First-principles data

[PBEsol] LiAlPI in P6₃mc, #186, +2% biaxial (0001) strain at constant perpendicular cell length: ⟨dNN⟩ = 2.441 angstrom, minimum first-shell coordination distance d_min of Li = 2.507 angstrom, distance from Li to its farthest first-shell neighbor = 2.507 angstrom